Simulation summary

r2SCAN gives F7RhZn [No. 74] a single-axis rms displacement u_rms (Zn, 298 K) of 0.117 Å, a single-axis rms displacement u_rms (Rh, 298 K) of 0.122 Å and a single-axis rms displacement u_rms (F, 298 K) of 0.165 Å. r2SCAN+SOC gives electrons in the conduction band of double perovskite Ca2InNbO6 a Seebeck coefficient S at T = 900 K and doping concentration 1e+18 cm⁻³ of -728 μV/K, a Seebeck coefficient S at T = 900 K and doping concentration 1e+19 cm⁻³ of -530 μV/K, a Seebeck coefficient S at T = 900 K and doping concentration 1e+20 cm⁻³ of -334 μV/K and a Seebeck coefficient S at T = 900 K and doping concentration 1e+21 cm⁻³ of -156 μV/K. r2SCAN+rVV10 gives RbAuCl4 [C2/c] a single-axis rms displacement u_rms (Rb, 0 K) of 0.059 Å, a single-axis rms displacement u_rms (Au, 0 K) of 0.041 Å and a single-axis rms displacement u_rms (Cl, 0 K) of 0.066 Å. r2SCAN predicts that SeZn [No. 160] (remark: signs depend on the cell's orientation) has an ionic Pockels tensor component r33^ion of -0.26 pm/V, an ionic Pockels tensor component r13^ion of 0.21 pm/V, an ionic Pockels tensor component r51^ion of 0.18 pm/V and an ionic Pockels tensor component r22^ion of -0.03 pm/V.